DFT results

formula; symmetry; case; method; result
NaKTeOF6; P21/c; -; r2SCAN; formation energy -2.3 eV per atom
cubic perovskite strontium ferrate(IV); Pm-3m; neutral Vac_O defect, O-rich; r2SCAN+U; formation energy 0.8 eV
TlGaF4; I4/mcm; -; r2SCAN; net magnetic moment 0.0 μB per atom
Al4FeMn3; P4/mmm; -; r2SCAN; volume 14 Å³ per atom